We ran ωB97M-V//ωB97X-D3(BJ) on the breakup of the free negative ion GeH2(NH2)⁻ into GeH(NH2) and H⁻ fragments (remark: not checked against measurements) and found that its dissociation energy at 0 K is 2.28 eV.
We ran ωB97M-V//ωB97X-D3(BJ) on IrH(CO)4⁺ → CO⁺ + IrH(CO)3 (gas phase) (remark: not checked against measurements) and found that its dissociation energy at 0 K is 7.26 eV.
We ran ωB97M-V//ωB97X-D3(BJ) on the gas-phase dissociation Ge(SiCl3)Cl3⁺ → GeCl3⁺ + SiCl3 (remark: not checked against measurements) and found that its dissociation energy at 0 K is 1.45 eV.
When the gas-phase dissociation RhBr(CO)3⁺ → Rh(CO)3⁺ + Br is calculated with ωB97M-V//ωB97X-D3(BJ) (remark: not checked against measurements), the dissociation energy at 0 K is 1.59 eV.
We ran ωB97M-V//ωB97X-D3(BJ) on the gas-phase dissociation SnMe2(NH2)⁻ → SnMe2⁻ + NH2 (remark: not checked against measurements) and found that its dissociation energy at 0 K is 3.02 eV.
When the gas-phase dissociation Ta(NtBu)(NMe2)3⁺ → Ta(NMe2)3 + NtBu⁺ (rearranged) is calculated with ωB97M-V//ωB97X-D3(BJ) (remark: not checked against measurements), the dissociation energy at 0 K is 5.04 eV.
We ran ωB97M-V//ωB97X-D3(BJ) on Fe(CO)3(NH3)⁺ → CO⁺ + Fe(CO)2(NH3) (gas phase) (remark: not checked against measurements; a ground state's spin is unsure; spin-contaminated) and found that its dissociation energy at 0 K is 9.48 eV.
When the dissociation of gaseous GaFBr⁺ into GaBr and F⁺ is calculated with ωB97M-V//ωB97X-D3(BJ) (remark: not checked against measurements), the dissociation energy at 0 K is 12.09 eV.
We ran ωB97M-V//ωB97X-D3(BJ) on the gas-phase dissociation GeCl(OH)⁺ → GeCl + OH⁺ (remark: not checked against measurements) and found that its dissociation energy at 0 K is 7.41 eV.
We ran ωB97M-V//ωB97X-D3(BJ) on the gas-phase dissociation GeH(OMe)3⁺ → GeH(OMe)2⁺ + OCH3 (remark: not checked against measurements) and found that its dissociation energy at 0 K is 1.41 eV.
We ran ωB97M-V//ωB97X-D3(BJ) on the gas-phase dissociation YH(vinyl)2⁺ (rearranged) → Y(vinyl)2⁺ + H (remark: not checked against measurements) and found that its dissociation energy at 0 K is 2.89 eV.
When the gas-phase dissociation ZnMePh⁻ → ZnPh⁻ + CH3 is calculated with ωB97M-V//ωB97X-D3(BJ) (remark: not checked against measurements; the ion is at best metastable), the dissociation energy at 0 K is 1.69 eV.
We ran ωB97M-V//ωB97X-D3(BJ) on the NH2⁻ + TaO(NH2)2 fragmentation channel of gas-phase TaO(NH2)3⁻ (remark: not checked against measurements; the ion is at best metastable; a dipole-bound anion wouldn't show in this basis) and found that its dissociation energy at 0 K is 3.48 eV.
When the gas-phase dissociation CF3OCF=CF2⁺ → CF3OCFCF + F⁺ (parent molecule: perfluoro(methyl vinyl ether)) is calculated with ωB97M-V//ωB97X-D3(BJ) (remark: not checked against measurements), the dissociation energy at 0 K is 13.55 eV.
When the gas-phase dissociation Rh(Me-amd)(C2H4)⁺ → Rh(C2H4) + Me-amd⁺ (rearranged) (Me-amd: N,N'-dimethylacetamidinato) is calculated with ωB97M-V//ωB97X-D3(BJ) (remark: not checked against measurements), the dissociation energy at 0 K is 4.75 eV.
We ran ωB97M-V//ωB97X-D3(BJ) on the gas-phase dissociation InH(NMe2)⁺ → InH⁺ + NMe2 (remark: not checked against measurements) and found that its dissociation energy at 0 K is 2.61 eV.
We ran ωB97M-V//ωB97X-D3(BJ) on the OH⁻ + GaCl2 fragmentation channel of gas-phase GaCl2(OH)⁻ (remark: not checked against measurements) and found that its dissociation energy at 0 K is 4.00 eV.
We ran ωB97M-V//ωB97X-D3(BJ) on the dissociation of gaseous BeF2⁺ into BeF and F⁺ (remark: not checked against measurements; unsure, as CCSD(T) disagrees) and found that its dissociation energy at 0 K is 9.87 eV.
We ran ωB97M-V//ωB97X-D3(BJ) on the gas-phase dissociation Mo(CO)2(CNMe)⁻ → Mo(CO)(CNMe)⁻ + CO (CNMe: methyl isocyanide) (remark: not checked against measurements) and found that its dissociation energy at 0 K is 2.21 eV.
We ran ωB97M-V//ωB97X-D3(BJ) on loss of neutral CO from IrCl(CO)2⁻ to form IrCl(CO)⁻ in the gas phase (remark: not checked against measurements) and found that its dissociation energy at 0 K is 1.12 eV.
We ran ωB97M-V//ωB97X-D3(BJ) on the breakup of the free negative ion ZnHF⁻ into ZnH and F⁻ fragments (remark: not checked against measurements) and found that its dissociation energy at 0 K is 2.18 eV.
We ran ωB97M-V//ωB97X-D3(BJ) on the gas-phase dissociation NiI(NH2)⁻ → NiI + NH2⁻ (remark: not checked against measurements) and found that its dissociation energy at 0 K is 4.34 eV.
When SnF(OH)⁺ → SnF⁺ + OH (gas phase) is calculated with ωB97M-V//ωB97X-D3(BJ) (remark: not checked against measurements), the dissociation energy at 0 K is 1.10 eV.
When the gas-phase dissociation GaHEt⁻ → GaH + C2H5⁻ is calculated with ωB97M-V//ωB97X-D3(BJ) (remark: not checked against measurements), the dissociation energy at 0 K is 2.54 eV.